| crystal | symmetry | theory | remark | result |
|---|---|---|---|---|
| RuNb<sub>2</sub>TiN<sub>2</sub> | No. 44 | DFT (r2SCAN) | - | V/N 12.4 Å³ per atom |
| Ti2PtS3Se3 | P3m1 | r2SCAN+D3(BJ) | - | formation enthalpy -1.11 eV per atom |
| potassium auride | No. 225 | DFT (r2SCAN) | - | V/N 37.0 Å³ per atom |
| AlMn<sub>3</sub>V<sub>2</sub> | No. 123 | DFT (r2SCAN) | doubtful | density of electronic states g(E) within roughly 0.2 eV on either side of the Fermi level 0.444 states/eV per atom; spin polarization around the Fermi energy 24.83 %; max. atomic spin moment m<sub>s</sub> 3.200 μ_B |
| HgCu<sub>2</sub>Br<sub>2</sub>I<sub>2</sub> | No. 1 | PET-OMat-S (machine-learned potential) | - | compression modulus 16 GPa |
| Zn<sub>3</sub>Cu<sub>2</sub>Mg | No. 191 | DFT (r2SCAN) | - | electrical resistivity at 300 K 9.7 μΩ-cm |
| Al<sub>2</sub>In<sub>3</sub>N<sub>3</sub>P<sub>2</sub> | No. 8 | optB86b-vdW | - | calculated energy gap 0.00 eV |
| Hf2RhAu | P4/mmm | WC | doubtful: it includes the strain energy of another functional's geometry | formation enthalpy -0.65 eV per atom |